First-principles data

When C40 CrSi$_{2}$ in No. 180 (-0.75% biaxial strain in the (0001) plane) is calculated with hybrid DFT (HSE06), the strain normal to the (0001) plane is 0.405 %.